First-principles data

With HSE06 ΔSCF on r2SCAN+rVV10 geometries, we obtain for a surface Hf atom (bonded to 5 O, and to O of the adsorbate; 1.7 Å below the adsorbate-free surface's top heavy atom) beside intact adsorbed MeOH on pristine surface of amorphous HfO₂ (coverage 0.84 per nm²) (remark: its lab check passed, but had no case like this; one small patch, and a learned potential made the glass; at best metastable, as a reacted form is lower; less sure for a transition metal in a compound) a Hf 4f7/2 core-level shift with respect to the substrate line of 0.58 eV.